Calculated properties

We ran SevenNet-0+D3(BJ) (machine-learned potential) on MoSSe [P-6m2] (+3.6% [1-100]/[11-20] shear strain) and found that its strain energy E_s is 2.923 meV atom⁻¹ and its stress in shear is 1.405 GPa.
When In2Ga3Al3N8 [Cm] (under uniaxial strain of +1% in the [001] direction) is calculated with PBE, the strain energy E_s is 0.898 meV atom⁻¹ and the tension-positive uniaxial stress is 2.435 GPa.
When WMo3N4 [P-6m2] ((0001) plane strained biaxially by +3%) is calculated with MACE-MPA-0 (machine-learned potential), the strain energy E_s is 41.08 meV atom⁻¹ and the average in-plane normal stress (+ tensile, − compressive) is 20.18 GPa.
When WMoCo6 [P-6m2] (+1.6% biaxial strain in the (11-20) plane, other dimensions held) is calculated with EAM (force field), the strain energy E_s is -2.601 meV atom⁻¹ and the average in-plane normal stress (+ tensile, − compressive) is 4.494 GPa.
We ran PET-OMat-S (machine-learned potential) on rammelsbergite (NiAs2) (under uniaxial strain of +1.2% in the [010] direction) and found that its strain energy E_s is 1.439 meV atom⁻¹ and its tension-positive uniaxial stress is 2.423 GPa.
When SrSn2As2 [R-3m] ((0001) plane strained biaxially by +1.6%) is calculated with revPBE+D3(BJ), the strain energy E_s is 4.450 meV atom⁻¹ and the average in-plane normal stress (+ tensile, − compressive) is 1.629 GPa.
When Na3LiS4 [P-3m1] (+2.4% biaxial strain in the (0001) plane, other dimensions held) is calculated with SevenNet-l3i5+D3(BJ) (machine-learned potential), the strain energy E_s is 5.190 meV atom⁻¹ and the average in-plane normal stress (+ tensile, − compressive) is 1.647 GPa.
When RuCo7 [Amm2] (+2% uniaxial strain along [010]) is calculated with SevenNet-l3i5 (machine-learned potential), the strain energy E_s is 3.860 meV atom⁻¹ and the tension-positive uniaxial stress is 5.383 GPa.
We ran rigid-ion Morse (force field) on MgZn7O8 [Pm] ((010) plane strained biaxially by +0.8%) and found that its strain energy E_s is 0.732 meV atom⁻¹ and its average in-plane normal stress (+ tensile, − compressive) is 1.297 GPa.
When ZrBeSi [P63/mmc] ((10-10) plane strained biaxially by +1.5%) is calculated with revTPSS, the strain energy E_s is 6.177 meV atom⁻¹ and the average in-plane normal stress (+ tensile, − compressive) is 4.604 GPa.
When Pb2Sn2TeSSe2 [P4/mmm] ((100) plane strained biaxially by +0.75%) is calculated with r2SCAN+rVV10, the strain energy E_s is 0.961 meV atom⁻¹ and the average in-plane normal stress (+ tensile, − compressive) is 0.707 GPa.
We ran SevenNet-l3i5+D3(BJ) (machine-learned potential) on CdZnSeTe [Pmm2] ((100) plane strained biaxially by -0.8%) and found that its strain energy E_s is 0.900 meV atom⁻¹ and its average in-plane normal stress (+ tensile, − compressive) is -0.636 GPa.
We ran PBEsol on Ba2SrTi3O9 [Amm2] (-1.5% equibiaxial strain in (001), other strain components zero) and found that its strain energy E_s is 7.817 meV atom⁻¹ and its average in-plane normal stress (+ tensile, − compressive) is -6.621 GPa.
We ran MACE-MPA-0+D3(BJ) (machine-learned potential) on LaPb2NbO6 [Amm2] (+0.75% biaxial strain in the (001) plane) and found that its strain energy E_s is 0.772 meV atom⁻¹ and its average in-plane normal stress (+ tensile, − compressive) is 0.915 GPa.
We ran PBE+U on MgZnTi2O6 [R3] (+1% equibiaxial strain in (0001), other strain components zero) (remark: doubtful: it includes the strain energy of another functional's geometry) and found that its strain energy E_s is 1.891 meV atom⁻¹.
We ran PBE+D3(BJ) on Zr2Br5Cl3 [P1] ((010) plane strained biaxially by +1.2%) and found that its strain energy E_s is 0.648 meV atom⁻¹ and its average in-plane normal stress (+ tensile, − compressive) is 0.352 GPa.